Formula	Method	Remark	EHO − E_VBM(bulk) [eV]	Lowest unoccupied level relative to the bulk conduction band minimum [eV]
diamond-cubic Si Σ3 (111̄)/(1̄1̄5)[11̄0] ATGB	r2SCAN	from thin grains and few k-points, so it can be tenths of an eV off; a lower structure may exist	-0.14	0.15
Σ29 (520)[001] symmetric tilt grain boundary in diamond-cubic C	r2SCAN	from thin grains and few k-points, so it can be tenths of an eV off	-0.30	-0.64